Calculated properties

crystal, system, functional, remark, result
pristine TiN(100), "reaction WCl5 → WCl4* + Cl* at a full inhibitor layer of bis(dimethylamino)dimethylsilane (bound by SiMe2(NMe2)2 → SiC4H12N* + C2H6N*; 1.1 per nm²), in-plane cell area 1.78 nm²", r2SCAN+rVV10, not checked against measurements; its electronic state is in doubt, reaction energy (from the separated reactants to the adsorbed products) -2.56 eV
hydroxylated monoclinic HfO2(-111) slab with a terminal OH density of 2.3 nm⁻² and a bridging OH density of 2.3 nm⁻², "reaction O-H* + MoOCl4 → O-MoOCl3* + HCl, in-plane cell area 1.31 nm²", HSE06-D3(BJ)//r2SCAN+rVV10, not checked against measurements, reaction energy (from the separated reactants to the separated products) -1.21 eV